Simulation summary

[RPBE on rescaled rev-vdW-DF2 geometries] a layer of atomic O on the Al-terminated RuAl(100) surface, 9.8 O atoms/nm² (remark: the same calculation in rev-vdW-DF2 missed its lab check on pure metals; the layer reconstructs the surface, and other reconstructions may be lower): average O adsorption energy referenced to gaseous H2O less H2, negative if exothermic = -0.68 eV
[RPBE on rescaled rev-vdW-DF2 geometries] layer of atomic oxygen on the (111) surface of platinum, 14.8 × 10¹⁴ O atoms/cm² (remark: the same calculation in rev-vdW-DF2 missed its lab check on pure metals; metastable, as a structure with a displaced host atom lies over 1 eV lower): average O adsorption energy referenced to gaseous H2O less H2, negative if exothermic = 2.44 eV